First-principles data

Al4NP2Sb (P-4m2) by r2SCAN => density 3.326 g/cm³, mean distance to the nearest neighbour 2.267 Å, lattice constant a 3.821 Å, lattice constant c 10.45 Å, mean distance from the Al site to its 4 nearest neighbours 2.333 Å
rocksalt sodium fluoride, +1% (001) biaxial strain by r2SCAN => density 2.872 g/cm³, mean distance to the nearest neighbour 2.278 Å, shortest distance from Na to its first shell of neighbours 2.278 Å, longest distance from Na to its first shell of neighbours 2.309 Å, strain normal to the (001) plane -0.348 %; vs experimental value: unstrained NaF (NaCl structure, Fm-3m): density 2.802 g/cm³